DFT results

[N12] SrIr2In9 (P6/mmm, No. 191), neutral point defect In_{Ir}, supercell of 36 atoms: density of states within about 0.4 eV of the Fermi level = 0.369 states/eV per atom